When orthorhombic niobium hemicarbide (Nb2C) (Pnma, #62) is calculated with DFT-HSE06, the cell length a is 10.907 Å, the unit cell dimension b is 3.072 Å and the unit-cell edge length c is 4.957 Å.
Experimentally, Si3N4 (phase not stated) has a Debye temperature of 1248 K. When gamma-trisilicon tetranitride is calculated with DFT-r2SCAN, the Θ_D is 1321 K.
We ran r²SCAN0 on triclinic Hg7InS6Cl5 (P-1, #2) and found that its cell length a is 7.469 Å, its unit cell dimension b is 10.660 Å, its unit-cell edge length c is 13.899 Å, its interaxial angle alpha is 109.69 deg, its β is 105.81 deg and its angle between the a and b axes is 93.11 deg.
When Ti3O5(OH)2 (C2/m) is calculated with HSEsol, the enthalpy of formation is -2.67 eV per atom.